Formula  Symmetry  Case  Method  Remark  Unpaired electrons outside 4f shells (charge +3)  Unpaired electrons outside 4f shells (charge +2)  Unpaired electrons outside 4f shells (charge +1)  Unpaired electrons outside 4f shells (charge 0)  Unpaired electrons outside 4f shells (charge -1)  Unpaired electrons outside 4f shells (charge -2)
Dy2O3  Ia-3  Rh on Dy's site, on the 8a site with 6 O neighbours at a mean 2.28 Å  r²SCAN  the spin is unsure  3  2  1  0.0  1  2